Calculated properties

Calculations on La2B5 (space group P2_1/c, No. 14) with r2SCAN meta-GGA yield a magnetic moment per atom of 0.03 μB/atom. With r2SCAN meta-GGA, we obtain for Ti4CrCo3 (space group P4/mmm, No. 123) a magnetic moment per atom of 0.13 μB/atom. With r2SCAN+U, we obtain for AcNpHfO6 (space group P-31c, No. 163) a magnetic moment per atom of 0.22 μB/atom. With r2SCAN meta-GGA, we obtain for Nb2Mn (space group I4/mmm, No. 139) a magnetic moment per atom of 0.00 μB/atom. With r2SCAN meta-GGA, we obtain for V9Ga2Sn (space group Pmmm, No. 47) a magnetic moment per atom of 0.00 μB/atom. With r2SCAN+U, we obtain for SrCeO2Br (space group Cmc2_1, No. 36) a magnetic moment per atom of 0.20 μB/atom. With r2SCAN meta-GGA, we obtain for Ti2CrFeIr2Al2 (space group P-4m2, No. 115) a magnetic moment per atom of 0.00 μB/atom. Calculations on Ru2TaGe (space group I4/mmm, No. 139) with r2SCAN meta-GGA yield a magnetic moment per atom of 0.23 μB/atom.